With LDA, we obtain for orthorhombic cobalt gold carbide (CoAuC$_{2}$) (Amm2) a density of states within about 0.2 eV of the Fermi energy of 1.050 states/eV per atom, an average v$_{F}$ of 2.457 10⁵ m/s, a spin polarization ratio near the Fermi energy of -68.31 % and a maximum spin magnetic moment on a single atom of 1.511 μB.
Calculations on orthorhombic platinum nickel silicide (Pt$_{3}$NiSi$_{4}$) (Pmc2$_{1}$) ((001)-plane biaxial strain: +0.75%) with PBE yield a density of states within about 0.4 eV of the Fermi energy of 0.289 states/eV per atom and a half-trace of the in-plane stress tensor (compression negative) of 1.832 GPa.